First-principles data

[r²SCAN] YbF₂ in Fm-3m: formation energy = -4.03 eV/atom [measured: formation enthalpy -1184 kJ/mol (298 K)]
[GGA-PBE] La₄Pb₂I in I-42d: formation energy = -0.71 eV/atom